First-principles data

PBEsol predicts that Pb7S6Te (space group R-3m) (remark: doubtful: the gap is so narrow that the bands may be inverted) has a m_h* (harmonic average over directions) of 0.105 mₑ.
r2SCAN+D3(BJ) gives C7H3F2N (space group P21/m) a unit-cell parameter a of 3.680 Å, a unit cell dimension b of 7.484 Å, a unit-cell edge length c of 10.67 Å, a volumetric mass density of 1.575 g/cm³, a mean distance to the closest neighbouring atom of 1.197 Å and an angle between the a and c axes of the conventional cell of 93.02 °.
HSE06 gives HgKRbSb (space group P6_3mc) (remark: doubtful: it includes the strain energy of another functional's geometry) a formation energy per atom of -0.29 eV atom⁻¹.
HSE06 predicts that ordered Al2Te1.5Se1.5 (space group Cm) has a formation energy per atom of -0.80 eV atom⁻¹.
r2SCAN predicts that Bi2MgMn4Pd8Zn (space group C2/m) has a calculated bandgap energy of 0.00 eV.
WC gives Co8NbTaW2 (space group P3m1) (uniaxial strain ε = -1.5% along [1-100]) a calculated bandgap energy of 0.00 eV.
AM05 gives Sr2AlNbO6 (space group Fm-3m) (+3% biaxial strain in the (001) plane, other dimensions held) (remark: doubtful) a m_h* (harmonic average over directions) of 1.203 mₑ.
PET-OMat-S (machine-learned potential) gives Al5CoCu3Ni (space group Cm) a lowest ω_opt(Γ) (< 0 if imaginary) of 101.4 1/cm.
r2SCAN+D3(BJ) gives BaHg2Bi4 (space group Cmmm) a volumetric mass density of 10.27 g/cm³, a mean distance to the closest neighbouring atom of 3.062 Å, a unit-cell parameter a of 4.705 Å, a unit cell dimension b of 19.64 Å, a unit-cell edge length c of 4.808 Å and an average Hg-site bond length (5 nearest neighbors) of 3.009 Å.
PET-OMat-S (machine-learned potential) predicts that H6LiMnNa2 (space group P-3m1) has an atomic volume of 11.4 Å³/atom.
r2SCAN predicts that Lu4CSeS (space group Imma) (on the lattice of Y4CSeS) has a density of states within about 0.4 eV of the Fermi energy of 0.474 states/eV per atom.
r2SCAN gives W5Mo7 (space group P2/m) (+1% biaxial strain in the (001) plane) an atomic volume of 16.0 Å³/atom.